When the band of the symmetric C-H stretch of CH3 bonded to O (2 modes per cell) at the reacting site after the step O-H* + Si(nPr)(OMe)3 → O-Si(nPr)(OMe)2* + MeOH on Q³ α-cristobalite SiO₂(101) surface (4.9 SiOH nm⁻²) (1.6 nm² per periodic cell) is calculated with r2SCAN+rVV10 (remark: not checked against measurements; the product may have lower forms), the infrared intensity (per cell, field normal to the surface) is 48 km/mol.

We ran rev-vdW-DF2 on the band of the symmetric B-H stretch of BH2 bonded to Si (one mode per cell) at the reacting site after the step BH3(g) → BH2* + H* (at the two atoms of one dimer (bare Si and bare Si)) on Si(001)-2×1 surface without adsorbates (2.4 nm² per periodic cell) (remark: not checked against measurements; the product may have lower forms) and found that its infrared intensity (per cell, field normal to the surface) is 25 km/mol.